## gaseous Fe(CO)4(CNMe), name: tetracarbonyl(methyl isocyanide)iron
ωB97M-V//ωB97X-D3(BJ) results
Fe 3d share of the extra electron's orbital in the fragmented anion: 51 %
C 2p share of the extra electron's orbital in the fragmented anion: 26 %
O 2p share of the extra electron's orbital in the fragmented anion: 16 %
root-mean-square radius of the extra electron's orbital in the fragmented anion: 1.6 Å

## gaseous Fe(CO)4(SMe2), name: tetracarbonyl(dimethyl sulfide)iron
ωB97M-V//ωB97X-D3(BJ) results
Fe 3d share of the extra electron's orbital in the fragmented anion: 51 %
C 2p share of the extra electron's orbital in the fragmented anion: 26 %
O 2p share of the extra electron's orbital in the fragmented anion: 16 %
root-mean-square radius of the extra electron's orbital in the fragmented anion: 1.6 Å